First-principles data

With HSE06 on r2SCAN geometries, we obtain for a Zn atom (bonded to 4 O at 1.94 to 2.02 Å) in InGaZnO4 in the amorphous phase (undefected host, quenched structure no. 5) (remark: such values missed their lab check; a learned potential made the glass; the sign means little, as η is near 1) a nuclear quadrupole coupling constant C_Q of ⁶⁷Zn of -19.0 MHz.